Calculated properties

* amorphous SiO2 with 4.1 OH per nm², reaction O-H* + Ru(tmm)(CO)3 → O-Ru(CO)3(tmm·H)* (Ru(tmm)(CO)3 = tricarbonyl(trimethylenemethane)ruthenium) at a full inhibitor layer of 1,2,4-triazole (bound by triazole + OH* → C2H2N3* + H2O; 3.4 per nm²), 1.45 nm² cell: ωB97M-V//r2SCAN+rVV10 (remark: not checked against measurements; an unconfirmed saddle; one patch of a glass that a learned potential made; the slab has a lower form) ETS relative to the separated reactants 1.53 eV, activation energy Ea referenced to the adsorbed state 2.17 eV, shift of the transition-state energy by the inhibitor, inhibited less uninhibited surface, each at its best site 1.40 eV
* amorphous Al2O3 surface bearing 7.2 OH groups per nm², reaction Ru(tmm)(CO)3 → Ru(tmm)(CO)2* + CO (Ru(tmm)(CO)3 = tricarbonyl(trimethylenemethane)ruthenium) at a full inhibitor layer of ethanol (bound by EtOH + OH* → C2H5O* + H2O; 5.4 per nm²), 1.11 nm² supercell: rev-vdW-DF2//r2SCAN+rVV10 (remark: not checked against measurements; from a constrained structure, not a true saddle; one patch of a glass that a learned potential made; the slab has a lower form) ETS relative to the separated reactants 4.63 eV, activation energy Ea referenced to the adsorbed state 5.10 eV, shift of the transition-state energy by the inhibitor, inhibited less uninhibited surface, each at its best site 3.76 eV
* clean (110) facet of W, reaction C6H6N* + H2O → aniline + OH* at a full inhibitor layer of aniline (bound by aniline → C6H6N* + ½ H2; 2.0 per nm²), 1.48 nm² supercell: rev-vdW-DF2//r2SCAN+rVV10 (remark: r2SCAN+rVV10 missed its lab check on layers' densities and losses; a higher saddle may lie on the way; the saddle covers only part of the step; the top comes before the co-reactant splits) ETS relative to the separated reactants -0.11 eV
* clean (0001) facet of Ru, reaction Ru(acac)2(CO)2 → Ru(acac)(CO)2* + acac* (Ru(acac)2(CO)2 = bis(acetylacetonato)dicarbonylruthenium), 1.57 nm² supercell: RPBE//r2SCAN+rVV10 (remark: r2SCAN+rVV10 missed its lab check on barriers; a higher saddle may lie on the way; crowded by its periodic images) ETS relative to the separated reactants 1.15 eV
* amorphous Si3N4 film surface with NH2 and NH site densities of 4.3 and 4.3 nm⁻², respectively, reaction Ru(tmm)(CO)3 → Ru(tmm)(CO)2* + CO (Ru(tmm)(CO)3 = tricarbonyl(trimethylenemethane)ruthenium) at a full inhibitor layer of CF3COOH (bound by CF3COOH + NH2* → C2O2F3* + NH3; 3.4 per nm²), less one molecule per cell,, 1.16 nm² supercell: optB88-vdW//r2SCAN+rVV10 (remark: not checked against measurements; an unconfirmed saddle; its edge-sharing tetrahedra may be unusually reactive; one patch of a glass that a learned potential made; the slab has a lower form) ETS relative to the separated reactants 0.88 eV, activation energy Ea referenced to the adsorbed state 1.80 eV, shift of the transition-state energy by the inhibitor, inhibited less uninhibited surface, each at its best site 0.17 eV
* bare TiN(100), reaction [CHO2]* + Ru(tmm)(CO)3 → [CHO2]Ru(tmm)(CO)2* + CO (Ru(tmm)(CO)3 = tricarbonyl(trimethylenemethane)ruthenium) at a full inhibitor layer of HCOOH (bound by HCOOH → CHO2* + ½ H2; 5.6 per nm²), 1.78 nm² cell: rev-vdW-DF2//r2SCAN+rVV10 (remark: not checked against measurements; from a constrained structure, not a true saddle) ETS relative to the separated reactants 1.97 eV, activation energy Ea referenced to the adsorbed state 2.43 eV
* amorphous Ta2O5 surface bearing 4.7 OH groups per nm², reaction [C6H5N]H* + Hf(NMe2)4 → [C6H5N]Hf(NMe2)3* + HNMe2 (Hf(NMe2)4 = tetrakis(dimethylamido)hafnium) at a full inhibitor layer of aniline (bound by aniline + OH* → C6H6N* + H2O; 3.9 per nm²), less one molecule per cell,, 1.27 nm² supercell: rev-vdW-DF2//r2SCAN+rVV10 (remark: not checked against measurements; from a constrained structure, not a true saddle; one patch of a glass that a learned potential made; the slab has a lower form; the true top may be higher) ETS relative to the separated reactants -0.01 eV, activation energy Ea referenced to the adsorbed state 0.66 eV
* amorphous TiO2 surface bearing 4.1 OH groups per nm², reaction O-H* + HfCl4 → O-HfCl3* + HCl at a full inhibitor layer of acetylacetone (enol) (bound by Hacac + OH* → C5H7O2* + H2O; 2.0 per nm²), less one molecule per cell,, 1.46 nm² supercell: HSE06-D3(BJ)//r2SCAN+rVV10 (remark: not checked against measurements; one patch of a glass that a learned potential made) ETS relative to the separated reactants -1.11 eV, activation energy Ea referenced to the adsorbed state 0.85 eV, shift of the transition-state energy by the inhibitor, inhibited less uninhibited surface, each at its best site 0.56 eV, ΔE, separated reactants → adsorbed products -1.70 eV, energy of the separated products relative to the separated reactants -1.28 eV